Computed values

1. ordered Mg$_{0.5}$Zn$_{1.5}$LaAl$_{2}$ (C222): mTASK electronic DOS in a window of about ±0.4 eV centered on the Fermi energy 0.271 states/eV per atom
2. MgHfRhGa (F-43m), neutral H interstitial, 32-atom cell: vdW-DF2 electronic DOS in a window of about ±0.4 eV centered on the Fermi energy 0.435 states/eV per atom
3. TiRhPdCu (Pmmm), neutral Ti on the Cu site (Ti$_\text{Cu}$), 32-atom cell: HISS electronic DOS in a window of about ±0.4 eV centered on the Fermi energy 0.313 states/eV per atom
4. Ta$_{7}$Se$_{12}$ (C2/m), substitutional P impurity at the Se site (P$_\text{Se}$) (site 2 of 4), 1 in 24: r2SCAN+D3(BJ) electronic DOS in a window of about ±0.4 eV centered on the Fermi energy 0.473 states/eV per atom
5. Ca$_{2}$PtGe$_{2}$ (C2/m), neutral Ge on the Pt site (Ge$_\text{Pt}$), 30-atom cell: BEEF-vdW electronic DOS in a window of about ±0.4 eV centered on the Fermi energy 0.384 states/eV per atom
6. Sc$_{4}$GeCBi (P2$_{1}$/m), substitutional Cd impurity at the Bi site (Cd$_\text{Bi}$), 1 in 4: r2SCAN+SOC electronic DOS in a window of about ±0.4 eV centered on the Fermi energy 0.465 states/eV per atom
7. TaNbSi$_{3}$C$_{5}$ (P3m1), substitutional Hf impurity at the Ta site (Hf$_\text{Ta}$), 1 in 4: r2SCAN electronic DOS in a window of about ±0.4 eV centered on the Fermi energy 0.287 states/eV per atom
8. MgY4AuZn2 (R-3m): r2SCAN electronic DOS in a window of about ±0.4 eV centered on the Fermi energy 0.688 states/eV per atom
9. TaMoN (P4/nmm): optB88-vdW electronic DOS in a window of about ±0.4 eV centered on the Fermi energy 0.292 states/eV per atom
10. InSb$_{5}$Te$_{9}$ (Cm), substitutional Br impurity at the Te site (Br$_\text{Te}$) (site 4 of 9), 11.1% Br: rVV10 electronic DOS in a window of about ±0.4 eV centered on the Fermi energy 0.242 states/eV per atom
11. Hf$_{3}$In$_{4}$ (P4/mbm), substitutional Y impurity at the Hf site (Y$_\text{Hf}$) (10-fold site), 1 in 12: LDA electronic DOS in a window of about ±0.4 eV centered on the Fermi energy 0.667 states/eV per atom
12. Ti$_{2}$NbRu$_{6}$Al$_{3}$ (P$\bar{3}$m1), substitutional Ta impurity at the Nb site (Ta$_\text{Nb}$), 1 in 4: HSEsol electronic DOS in a window of about ±0.4 eV centered on the Fermi energy 0.540 states/eV per atom